Calculated properties

Hf₂SiAsTe₂, neutral Si-site vacancy in a sheet, 54 atoms per supercell, pure elements as reference by HSE06 (remark: doubtful: it includes the strain energy of another functional's geometry) → ΔE_f 0.9 eV